Simulation summary

ωB97M-V/SMD//B3LYP-D4 with 12 explicit outer waters predicts that aqueous [Pt(C6H5N3)(OH)4(H2O)] (octahedral, singlet, ligand bound by 1 ring N, protonated at ring N; ligand, in any protonation state: benzotriazole) has a total intrinsic atomic orbital (IAO) charge on the outer waters of -0.11 e.